When the gas-phase ion-pair formation e⁻ + SiCl(OMe) → SiCl⁺ + OCH3⁻ + e⁻ is calculated with ωB97M-V//ωB97X-D3(BJ) (remark: not checked against measurements), the thermochemical threshold energy at 0 K is 10.48 eV.
When the gas-phase dissociative ionization e⁻ + Si2H5 → SiH2 + SiH3⁺ + 2 e⁻ is calculated with r²SCAN-D4//ωB97X-D3(BJ) (remark: not checked against measurements), the thermochemical threshold energy at 0 K is 10.99 eV.
When the gas-phase dissociative ionization e⁻ + dmae → CH2NMe2⁺ + HCHO + 2 e⁻ (parent molecule: 2-dimethylaminoethoxyl radical) is calculated with PBE0-D3(BJ)//ωB97X-D3(BJ) (remark: not checked against measurements), the thermochemical threshold energy at 0 K is 6.01 eV.
We ran PBE0-D3(BJ)//ωB97X-D3(BJ) on the gas-phase dissociative electron attachment e⁻ + HfEt(NMe2) → Hf(NMe2) + C2H5⁻ (remark: not checked against measurements; the spin-orbit correction may lower a closed shell slightly too much) and found that its thermochemical threshold energy at 0 K is 3.11 eV.
We ran PBE0-D3(BJ)//ωB97X-D3(BJ) on the gas-phase dissociative ionization e⁻ + HtBu-amd → CH3C(NH)NC(CH3)3 + tBu⁺ + 2 e⁻ (parent molecule: N,N'-di-tert-butylacetamidine) and found that its thermochemical threshold energy at 0 K is 9.85 eV.
When gas-phase negative ion formation via e⁻ + WSF2 → WSF + F⁻ is calculated with ωB97M-V//ωB97X-D3(BJ) (remark: not checked against measurements), the thermochemical threshold energy at 0 K is 2.78 eV.
When the gas-phase dissociative electron attachment e⁻ + Mo(NtBu)2Cl2 → Mo(NtBu)Cl2⁻ + NtBu is calculated with B2GP-PLYP-D3(BJ)//ωB97X-D3(BJ) (remark: not checked against measurements; a ground state's spin is unsure), the thermochemical threshold energy at 0 K is 3.59 eV.
We ran CCSD(T)//ωB97X-D3(BJ) on the electron-attachment-induced fragmentation of vapor-phase PtOBr into PtBr⁻ and neutral O (remark: not checked against measurements; some of this molecule's thresholds have a large triples correction; includes a large, rough spin-orbit shift; a ground state's spin is unsure) and found that its thermochemical threshold energy at 0 K is 1.57 eV.
When the gas-phase dissociative electron attachment e⁻ + Nb(NtBu)(NEt2)3 → Nb(NEt2)3 + NtBu⁻ is calculated with B2GP-PLYP-D3(BJ)//ωB97X-D3(BJ) (remark: not checked against measurements), the thermochemical threshold energy at 0 K is 5.89 eV.
We ran ωB97M-V//ωB97X-D3(BJ) on the CF2⁻ + CF⁺ ion-pair channel of gas-phase C2F3 under electron impact (parent molecule: trifluorovinyl radical) (remark: not checked against measurements) and found that its thermochemical threshold energy at 0 K is 11.62 eV.
When the gas-phase electron-impact dissociative ionization WO + e⁻ → W⁺ + O + 2e⁻ is calculated with B2GP-PLYP-D3(BJ)//ωB97X-D3(BJ) (remark: not checked against measurements; includes a large, rough spin-orbit shift; a ground state's spin is unsure), the thermochemical threshold energy at 0 K is 15.16 eV.
When the gas-phase DEA pathway from La(NH2)2 to the fragment anion NH2⁻ and its neutral counterpart La(NH2) is calculated with CCSD(T)//ωB97X-D3(BJ) (remark: not checked against measurements), the thermochemical threshold energy at 0 K is 3.01 eV.
We ran ωB97M-V//ωB97X-D3(BJ) on the WOCl4⁻ + H2O⁺ ion-pair channel of gas-phase WOCl4(OH2) under electron impact (remark: not checked against measurements) and found that its thermochemical threshold energy at 0 K is 9.27 eV.
We ran ωB97M-V//ωB97X-D3(BJ) on the gas-phase dissociative ionization e⁻ + HfCl3(NMe2) → HfCl3⁺ + NMe2 + 2 e⁻ (remark: not checked against measurements) and found that its thermochemical threshold energy at 0 K is 11.99 eV.
When the gas-phase electron-impact dissociative ionization SiF(SH) + e⁻ → SH⁺ + SiF + 2e⁻ is calculated with r²SCAN-D4//ωB97X-D3(BJ) (remark: not checked against measurements), the thermochemical threshold energy at 0 K is 14.10 eV.
When the gas-phase ion-pair formation e⁻ + c-C3F6 → C3F5⁺ (SMILES F[C]1C(F)(F)C1(F)F) (rearranged) + F⁻ + e⁻ (parent molecule: hexafluorocyclopropane) is calculated with PBE0-D3(BJ)//ωB97X-D3(BJ) (remark: not checked against measurements), the thermochemical threshold energy at 0 K is 8.22 eV.
When the gas-phase ion-pair formation e⁻ + SiHMe3 → SiHMe2⁺ + CH3⁻ + e⁻ is calculated with r²SCAN-D4//ωB97X-D3(BJ) (remark: not checked against measurements), the thermochemical threshold energy at 0 K is 10.53 eV.
We ran ωB97M-V//ωB97X-D3(BJ) on the gas-phase EI fragmentation pathway GeH3Br + e⁻ → GeH2Br + H⁺ + 2e⁻ (remark: not checked against measurements) and found that its thermochemical threshold energy at 0 K is 16.90 eV.
We ran B2GP-PLYP-D3(BJ)//ωB97X-D3(BJ) on the gas-phase dissociative electron attachment e⁻ + InCl2(dmp) → InCl(dmp)⁻ + Cl (dmp: 3-dimethylaminopropyl) (remark: not checked against measurements) and found that its thermochemical threshold energy at 0 K is 2.56 eV.
We ran PBE0-D3(BJ)//ωB97X-D3(BJ) on the gas-phase dissociative ionization e⁻ + MnMe → Mn + CH3⁺ + 2 e⁻ (remark: not checked against measurements; a ground state's spin is unsure) and found that its thermochemical threshold energy at 0 K is 11.53 eV.
We ran CCSD(T)//ωB97X-D3(BJ) on the gas-phase dissociative ionization e⁻ + SnCl(OMe) → SnCl + OCH3⁺ (rearranged) + 2 e⁻ (remark: not checked against measurements) and found that its thermochemical threshold energy at 0 K is 10.68 eV.
When the gas-phase dissociative electron attachment e⁻ + Ru(Me-amd)(CO)2 → Ru(Me-amd)(CO)⁻ + CO (Me-amd: N,N'-dimethylacetamidinato) is calculated with PBE0-D3(BJ)//ωB97X-D3(BJ) (remark: not checked against measurements), the thermochemical threshold energy at 0 K is 1.49 eV.
When the gas-phase dissociative electron attachment e⁻ + BCl(NMe2) → B(NMe2) + Cl⁻ is calculated with ωB97M-V//ωB97X-D3(BJ) (remark: not checked against measurements), the thermochemical threshold energy at 0 K is 0.06 eV.
We ran CCSD(T)//ωB97X-D3(BJ) on the electron-attachment-induced fragmentation of vapor-phase NbS2 into NbS⁻ and neutral S (remark: not checked against measurements; a ground state's spin is unsure) and found that its thermochemical threshold energy at 0 K is 3.73 eV.